r2SCAN on HSE06 geometries run on β-Ga2O3 [C2/m], interstitial N, charge +2, spin 1/2, about C1 symmetry, nucleus: O with 1 N at 1.30 Å and 2 Ga at 1.99 to 2.17 Å, 1.3 Å from the atom with the most spin (remark: in a test radical the isotropic part was over 25% off the all-electron value) finished: isotropic ¹⁷O HFCC = -24.0 MHz, anisotropic ¹⁷O hyperfine coupling constant b (A∥ = a + 2b) = -27.2 MHz
rev-vdW-DF2//r2SCAN+rVV10 run on acetic acid adsorbed on bare MgO(100), coverage 0.71 per nm², intact (remark: at best metastable, as a reacted form is lower in r2SCAN+rVV10) finished: adsorption energy (negative if bound) = -0.49 eV